## As2Se3 (P-3m1), sheet, 2 layers
rVV10 results
hole mass (harmonic mean over directions): 0.342 m_e

## hexagonal SrHfCu4Al2 (P-6m2, no. 187)
r²SCAN-L results
density of states within about 0.4 eV of the Fermi level: 0.464 states/eV per atom